Calculated properties

According to r2SCAN+rVV10, MoOCl4 adsorbed on a full inhibitor layer of butylphosphonic acid (bound by BuPO3H2 → PC4H10O3* + ½ H2; 5.9 per nm²), less one molecule per cell, on Mo(110) (clean surface) (1.54 nm² supercell) (remark: the adsorbed precursor is ionized, so this holds only at about one per cell; the reference layer relaxed to a lower form) has a d(Cl_mol···H_inh), shortest of 2.58 Å, a height of the precursor Mo atom above the topmost heavy atom of the undisturbed layer of 1.6 Å and a net charge of the adsorbed molecule by Bader charge analysis of -0.88 e.

According to r2SCAN+rVV10, MoCl5 adsorbed on a full inhibitor layer of butanethiol (bound by BuSH → C4H9S* + ½ H2; 5.6 per nm²), less one molecule per cell, on clean TiN(100) surface (1.78 nm² supercell) (remark: the adsorbed precursor is ionized, so this holds only at about one per cell; the reference layer relaxed to a lower form) has a d(Cl_mol···H_inh), shortest of 2.68 Å, a height of the precursor Mo atom above the topmost heavy atom of the undisturbed layer of 2.0 Å and a net charge of the adsorbed molecule by Bader charge analysis of -0.57 e.

At the r2SCAN+rVV10 level, dichlorobis(cyclopentadienyl)hafnium adsorbed on a full inhibitor layer of (dimethylamino)trimethylsilane (bound by SiMe3(NMe2) → SiC5H14N* + ½ H2; 2.0 per nm²) on W(110) (clean surface) (1.48 nm² supercell) shows a d(Cl_mol···H_inh), shortest of 2.83 Å, a height of the precursor Hf atom above the topmost heavy atom of the undisturbed layer of 2.2 Å and a net charge of the adsorbed molecule by Bader charge analysis of -0.02 e.

According to r2SCAN+rVV10, MoCl5 adsorbed on a full inhibitor layer of hexanethiol (bound by HexSH + OH* → C6H13S* + H2O; 4.5 per nm²) on amorphous Al₂O₃ with 7.2 OH/nm² (1.11 nm² supercell) (remark: one patch of a glass that a learned potential made; the adsorbed precursor has a lower state, perhaps behind a barrier; the slab has a lower form) has a d(Cl_mol···H_inh), shortest of 2.80 Å, a height of the precursor Mo atom above the topmost heavy atom of the undisturbed layer of 0.9 Å and a net charge of the adsorbed molecule by Bader charge analysis of -0.12 e.